Calculated properties

At the r2SCAN meta-GGA level, Cs4PdGe2O7 (space group P-1) shows a field gradient Vzz (Ge) of -10.8 ×10²¹ V/m², a field gradient's asymmetry (Ge) of 0.43, a quadrupole coupling size (Ge) of 51.0 MHz and a highest NQR line (Ge) of 8.37 MHz.
According to r2SCAN+rVV10, Y4PTeSe2 (space group P2/m, monoclinic) has a field gradient Vzz (P) of 0.27 ×10²¹ V/m², a field gradient's asymmetry (P) of 0.21, a field gradient Vzz (Te) of 2.84 ×10²¹ V/m² and a field gradient's asymmetry (Te) of 0.13.
At the r2SCAN+U level, NiCuAgF6 (space group P-1, triclinic) shows a field gradient Vzz (Cu) of 25.0 ×10²¹ V/m², a field gradient's asymmetry (Cu) of 0.20, a quadrupole coupling size (Cu) of 133 MHz, a highest NQR line (Cu) of 66.8 MHz, a field gradient Vzz (Ni) of 0.98 ×10²¹ V/m² and a field gradient's asymmetry (Ni) of 0.60.
At the r2SCAN+rVV10 level, CsLi2Sb (space group Pmmn) shows a field gradient Vzz (Cs) of -6.36 ×10²¹ V/m², a field gradient's asymmetry (Cs) of 0.29, a quadrupole coupling size (Cs) of 0.527 MHz, a highest NQR line (Cs) of 0.112 MHz, a field gradient Vzz (Li) of 0.27 ×10²¹ V/m² and a field gradient's asymmetry (Li) of 0.01.
At the r2SCAN meta-GGA level, Zn9Ni4Zr11 (space group Cmmm, orthorhombic) shows a field gradient Vzz (Ni) of 5.23 ×10²¹ V/m², a field gradient's asymmetry (Ni) of 0.63, a quadrupole coupling size (Ni) of 20.5 MHz and a highest NQR line (Ni) of 10.9 MHz.
At the r2SCAN meta-GGA level, CaY2Cu (space group P4/mmm) shows a field gradient Vzz (Ca) of -1.83 ×10²¹ V/m², a field gradient's asymmetry (Ca) of 0.00, a quadrupole coupling size (Ca) of 1.81 MHz, a highest NQR line (Ca) of 0.388 MHz, a field gradient Vzz (Y) of 0.97 ×10²¹ V/m² and a field gradient's asymmetry (Y) of 0.00.
At the r2SCAN meta-GGA level, Sn3AlAg12 (space group P4/mmm, tetragonal) shows a field gradient Vzz (Al) of -0.12 ×10²¹ V/m², a field gradient's asymmetry (Al) of 0.00, a quadrupole coupling size (Al) of 0.424 MHz and a highest NQR line (Al) of 0.127 MHz.
At the r2SCAN meta-GGA level, ZnAmSbO (space group P4/nmm, tetragonal) shows a field gradient Vzz (Zn) of -0.87 ×10²¹ V/m², a field gradient's asymmetry (Zn) of 0.00, a quadrupole coupling size (Zn) of 2.57 MHz, a highest NQR line (Zn) of 0.772 MHz, a field gradient Vzz (Sb) of -3.96 ×10²¹ V/m² and a field gradient's asymmetry (Sb) of 0.00.